First-principles data

* BiInTe3 (space group P21/m), sheet, 2 layers: HSE06+D3 IP 5.43 eV
* Y4Lu4C3N (space group C2/m): HSE12s (remark: doubtful: it includes the strain energy of another functional's geometry) ΔE_mix vs. R-3m Y8C3N and R-3m Lu8C3N -1.109 meV/atom
* BaAg (space group Pnma), (010) face, 9.7 Å film: LDA (remark: doubtful: it includes the strain energy of another functional's geometry) γ_surf 0.59 J m⁻²
* chalcopyrite ZnSnAs2 (space group I-42d), Ni substituting for Sn, 1 in 8: LDA (remark: doubtful: it includes the strain energy of another functional's geometry) substitution energy E_sub 1.18 eV
* TaWMo2, thin (010)-oriented layer, about 9 Å thick (on the ordered crystal's own axes), with Nb for the outermost Mo: PBEsol ⟨dNN⟩ 2.707 Å, thickness t measured between outermost atomic centres 6.749 Å, nearest-neighbor distance between a substituted site and the rest of the film 2.685 Å
* V2Mo (space group I4/mmm), (110) face, 10.6 Å film: mBEEF N(E) within ~0.2 eV of EF 1.066 states/eV per atom
* ZnBi2O6 (space group P-31m): PBEsol calculated band gap 0.00 eV; vs lab value: ZnBi2O6 (P42/mnm): band gap 1.8 eV (approximate, n-type conductor)
* Ti5SeS3 (space group Cm): r2SCAN atomic volume 16.9 Å³/atom
* CdBiO3 (space group R3): HSE06 elastic stiffness coefficient c44 30.46 GPa, Poisson's ratio νH in the Hill approximation 0.352, polycrystalline P-wave velocity 4.389 km s⁻¹, transverse sound velocity vt of the polycrystalline aggregate 2.098 km s⁻¹, elastic Debye temperature θD 288.8 K
* Fe4CoNi2 (space group Fmm2): PBEsol atomic volume 10.9 Å³/atom
* NbAuAl (space group I4mm), neutral vacant Nb site (Va_Nb), 27-atom cell: r2SCAN N(E) within ~0.4 eV of EF 0.420 states/eV per atom
* Hf4ZrS5Se5 (space group Cm), P replacing Se (P_Se) (site 5 of 5), 1 in 10: PET-MAD-S 1.6+D3(BJ) (machine-learned potential) substitution energy E_sub 1.97 eV
* SrCo2Al9 (space group P6/mmm), Ni replacing Co (Ni_Co), 1 in 4: r2SCAN N(E) within ~0.4 eV of EF 0.197 states/eV per atom
* In4Bi (space group C2/m), (010) surface, 9.4 Å film: WC N(E) within ~0.2 eV of EF 0.509 states/eV per atom
* BaTeSe2 (space group C2/c), (001) face, 7.2 Å film: MGGAC IP 5.20 eV
* ScSbO4 (space group I41md), neutral Sc antisite on the Sb site (Sc_Sb), 24-atom cell, from the pure elements: vdW-DF-cx (remark: doubtful: it includes the strain energy of another functional's geometry) defect formation energy -3.05 eV
* Hf2Ti3CN4 (space group I4mm), Zr replacing Hf (Zr_Hf) (next to 1 C and 5 N), 10% Zr: r2SCAN a-axis length 3.103 Å, unit cell dimension c 22.02 Å, average bond length at the dopant site (6 nearest neighbors) 2.254 Å, volume change per atom 0.188 %
* Sc2Co3Al (space group P63/mmc), (10-10) face, 13.0 Å film: PBEsol (remark: doubtful: the cells may be in different spin or electronic states, so their differences needn't come from the stated change) magnetic moment per atom 0.11 μ_B/atom
* WMo3Se4Te4 (space group Pmm2), Fe replacing Mo (Fe_Mo) (site 3 of 3), 1 in 6: HSE12 calculated maximum bandgap in the neighbourhood of the Fermi energy 0.859 eV, calculated HOMO-LUMO energy gap ΔEHL 0.859 eV
* SrSiAs2, thin (110)-oriented layer, about 10 Å thick (on the ordered crystal's own axes), with Bi for the outermost As: LDA electron affinity (EA) 3.72 eV
* Zn4In2AsPN8 (space group Pm): PET-MAD-S 1.6 (machine-learned potential) transverse sound velocity vt of the polycrystalline aggregate 3.627 km s⁻¹, elastic Debye temperature θD 527.2 K
* NiBiSe (space group P213), (001) face, 12.3 Å film: optB86b-vdW (remark: doubtful: it includes the strain energy of another functional's geometry) γ_surf 0.71 J m⁻²
* Mn2GeO4, thin (010)-oriented layer, about 14 Å thick: HSE06 (remark: not the ground state) IP 5.06 eV
* Ti2Nb2CN3 (space group P4mm), (110) face, 4.3 Å film: r2SCAN N(E) within ~0.2 eV of EF 0.598 states/eV per atom